reaction AlCl3(C2H4)(g) + e⁻ → AlCl2(C2H4)⁻(g) + Cl(g) by CCSD(T)//ωB97X-D3(BJ) (remark: not checked against measurements) → 0 K thermochemical threshold energy 2.29 eV
HBr adsorbed on amorphous Al2O3 with 7.2 OH per nm², coverage 0.90 per nm², intact by r2SCAN+rVV10 (remark: one small patch, and a learned potential made the glass; the surface is metastable, as it has a lower form; at best metastable, as a reacted form is lower in r2SCAN+rVV10) → minimum H-bond length, adsorbate Br-H···O (H···acceptor distance) 1.70 Å, largest Δd(Br-H) on adsorption 0.056 Å
gas-phase reaction SiCl2(CH3)2 → SiCl2CH3 + CH3 by ωB97M-V//PBE0-D3(BJ) (remark: not checked against measurements) → reaction enthalpy at 298 K 398.7 kJ mol⁻¹
gas-phase dissociative electron attachment e⁻ + Si(OH)3(OMe) → Si(OH)2(OMe) + OH⁻ by CCSD(T)//ωB97X-D3(BJ) (remark: not checked against measurements) → 0 K thermochemical threshold energy 4.15 eV
a-SiO2 (4.1 OH/nm²), etch step (*O)3SiF + CF4(g) → (*O)2SiF2 + *OCF3 (CF4 breaking the Si-O back bond), at the Si that starts bonded to F at 1.56, O at 1.61, O at 1.62 and O at 1.63 Å, whose 1.63 Å bond breaks, 1.45 nm² cell by HSE06-D3(BJ)//r2SCAN+rVV10 (remark: r2SCAN+rVV10 missed its lab check on barriers; one patch of a glass that a learned potential made; one site of one small amorphous model; the surface is metastable, as it has a lower form) → activation energy from the adsorbed state 3.29 eV, barrier height relative to the separated reactants 2.79 eV, backward barrier 4.39 eV, overall forward barrier (maximum energy rise between any two states in reaction order) 3.29 eV
fluorinated rutile GeO2(110), with 5.6 terminal F and 5.6 bridging F per nm², etch step *GeF + *O + HF(g) + H2O(g) → *GeF-F + *O-H + H2O(g) (HF splitting its H-F bond over GeF and O, with H2O as the proton's relay), 1.07 nm² cell by rev-vdW-DF2//r2SCAN+rVV10 (remark: not checked against measurements; sensitive to the slab's thickness) → combined adsorption energy of the two reactant molecules before reaction (negative = exothermic) -0.79 eV
insertion ZrCl4(g) + SiF2(g) → Zr(SiClF2)Cl3(g) by PW6B95-D3(BJ)//ωB97X-D3(BJ) (remark: the same calculation in ωB97M-V missed its lab check on transition metals' reaction enthalpies; the bond is only partly broken in the product) → enthalpy of reaction at 298 K -31.5 kJ mol⁻¹
non-crystalline SiCN hydrogenated to 39 at.% H (cell formula Si36N22C28H54), reaction Si-H + H2O → Si-OH + H2 of one molecule with one Si-H bond, at one 1.5 Å bond picked for a low transition state, with the attacked Si bonded to 1 H, 1 N and 2 C, and the leaving H to 1 Si by rev-vdW-DF2 on r2SCAN+rVV10 geometries (remark: barely checked against measurements; the glass is a bond-switching model; probably about 0.2 eV too low, to judge by coupled cluster on molecules) → TS energy (relative to the isolated molecule and bare glass) 1.16 eV, reaction barrier measured from the molecule's most stable state beside the bond 1.58 eV
t-phase (P42/nmc) HfO2 with an uncompensated O-vacancy concentration of 1.56% of O sites, clamped to the polar phase's (001) plane at -2% biaxial strain, in its own lowest orientation, Hf32O63 cell by r2SCAN+rVV10 → mass density 10.664 g/cm^3, effective polar phonon frequency 155 cm-1
transformation of HF plus Ge(GeH3)4 into GeF(GeH3)3 plus GeH4 under aqueous conditions, undissociated molecules at 1 mol/L in pure water, no explicit solvent by LC-ωPBE-D3(BJ)/SMD//B3LYP-D4 (remark: checked against only a few measurements; the continuum hydrates HF too weakly) → ΔG of reaction (25 °C) -2.8 kJ mol⁻¹
InGaZnO4 in the amorphous state, Zn atom (bonded to 5 O; to 4 O without the defect; 3.49 Å from the defect) at interstitial H (charge +1; as a hydroxyl; nearest metals Zn at 2.5 Å, Zn at 2.5 Å, In at 2.6 Å, Zn at 2.7 Å and Ga at 3.1 Å) by r2SCAN (remark: not checked against measurements; a learned potential made the glass; includes a lasting rearrangement of the glass; without the cell's charged background, about 0.2 eV higher per unit of positive charge; with the core hole its sign may differ) → initial-state Zn 1s core-level binding energy shift relative to the Zn average in the defect-free film -0.27 eV, initial-state ΔBE(Zn 1s) vs. the same atom without the defect 0.11 eV
CH3F adsorbed on Co/Si-terminated CoSi(100) by rev-vdW-DF2 (remark: this method missed its lab check) → ΔE_ads (negative for stable adsorption) -0.36 eV, formation energy (gas-phase references: CH4, HF, H2) 0.76 eV